Computed values

formula & system & theory & germanium–silicon separation along the bond to the leaving group [Å] & imaginary frequency (absolute value) [cm-1] \\
\hline
first transition state in the aqueous oxidation of the Ge-Si bond of GeH2(OH)-SiH3 (a cluster model of SiGe) by H2O2 with F⁻ & 3 further explicit waters, etchant at 1 mol/L, its parts already together, multistep oxidation; at this point: Si-O forms and 2 H transfers & B3LYP-D4/C-PCM & 2.392 & 261 \\